DFT results

| formula | symmetry | theory | volume [Å^3/atom] |
|---|---|---|---|
| C10H10Au2Cl2N2S2 | P-1 | r2SCAN+rVV10 | 13 |